Compound & Case & Theory & Remark & Si–O distance for the scissile bond (attacked to departing atom) [Å] & Interatomic distance from the attacked Si center to the S of the reacting molecule [Å] & d(S_molecule–H_transferred) [Å] & Distance d(O–H) between the leaving and transferred atoms [Å] \\
\hline
OH-containing amorphous SiO$_{2}$ (OH/Si molar ratio 1/6, cell composition Si$_{36}$O$_{75}$H$_{6}$) & reaction Si-OH + H2S → Si-SH + H2O of one molecule with one Si-OH bond, at one 1.61 Å bond picked for a low transition state, with the attacked Si bonded to 4 O, and the leaving O to 1 H and 1 Si at an angle of 119° to the bond, with the molecule beside it, before it reacts & r2SCAN+rVV10 & the glass is a bond-switching model & 1.62 & 4.08 & 1.34 & 3.52 \\